DFT results

A (11-20)-oriented surface of Al1 As3 B1 Ga1 (P3m1, trigonal) (film thickness 3.8 Å) was studied in revPBE (remark: doubtful: it includes the strain energy of another functional's geometry), where its surface energy equals 0.27 J/m2.
The (100) surface of TiGeSi (C2/c) (4.2 Å film) was studied in SevenNet-0 (machine-learned potential), where its surface energy equals 1.00 J/m2.
The (001) surface of FeCo2 (Cmcm) (10.2 Å film) was studied in EAM (force field), where its surface energy equals 1.78 J/m2.
Within PBEsol, a (100)-oriented surface of Mo1 Si4 W1 (C2/m, monoclinic) (film thickness 3.9 Å) is found to have a surface energy of 2.64 J/m2.
Within rSCAN, a (11-20)-oriented surface of Al3 Ga1 N4 (P3m1, trigonal) (film thickness 7.9 Å) (remark: doubtful: it includes the strain energy of another functional's geometry) is found to have a surface energy of 2.32 J/m2.
Within PET-OMat-S (machine-learned potential), a (11-20)-oriented surface of Al2 Ga1 Sb3 (P3m1, trigonal) (film thickness 6.5 Å) is found to have a surface energy of 0.52 J/m2.
A (001)-oriented surface of Al2 Co1 (I4/mmm, tetragonal) (film thickness 16.6 Å) was studied in PET-OMat-S (machine-learned potential), where its surface energy equals 1.30 J/m2.
A (11-20)-oriented surface of As1 In3 Sb2 (P3m1, trigonal) (film thickness 9.0 Å) was studied in revPBE (remark: doubtful: it includes the strain energy of another functional's geometry), where its surface energy equals 0.29 J/m2.
The (0001) surface of corundum-type V2O3 (R-3c) (9.6 Å film) was studied in PET-OMat-S (machine-learned potential), where its surface energy equals 1.32 J/m2.
A (11-20)-oriented surface of Fe1 Ni1 (P-6m2, hexagonal) (film thickness 8.6 Å) was studied in PET-OMat-S (machine-learned potential), where its surface energy equals 2.43 J/m2.
A (100)-oriented surface of B1 P1 S4 (I-4, tetragonal) (film thickness 7.9 Å) was studied in PW91 (remark: doubtful: it includes the strain energy of another functional's geometry), where its surface energy equals 0.48 J/m2.
A (110)-oriented surface of B3 AlAs (film thickness 8.1 Å) was studied in PBE, where its surface energy equals 0.70 J/m2.
A (110)-oriented surface of rock salt MgSe (film thickness 7.8 Å) was studied in MACE-MPA-0+D3(BJ) (machine-learned potential), where its surface energy equals 0.88 J/m2.
Within PBEsol, the (010) surface of CoAl7 (C2/m) (4.3 Å film) is found to have a surface energy of 1.35 J/m2.
The (010) surface of WIrO4 (Cmmm) (6.6 Å film) was studied in MACE-MPA-0 (machine-learned potential), where its surface energy equals 0.79 J/m2.
A (001)-oriented surface of K1 Sb1 Se2 (P2/c, monoclinic) (film thickness 6.3 Å) was studied in PET-OMat-S+D3(BJ) (machine-learned potential), where its surface energy equals 0.26 J/m2.